First-principles data

Ga$_{4}$PAs$_{2}$Sb in I-4
functional: GFN1-xTB (tight binding)
Hill shear modulus: 29.22 GPa
aggregate Young's modulus Y (VRH): 75.35 GPa
single-crystal elastic constant C11: 86.91 GPa
single-crystal elastic constant C12: 46.09 GPa
single-crystal elastic constant C13: 46.03 GPa
single-crystal elastic constant C33: 85.94 GPa